Computed values

PET-OMAD-S (machine-learned potential) run on K4CuAgSbBi in Cm finished: bulk modulus = 17 GPa
DFT-PBEsol run on Cu2Au6In in Immm finished: bulk modulus = 154 GPa
MACE-MPA-0 (machine-learned potential) run on MnFeCoNi in I-4m2 finished: bulk modulus = 128 GPa
MACE-MPA-0 (machine-learned potential) run on MgLaPt2Al2 in P-3m1 finished: bulk modulus = 85 GPa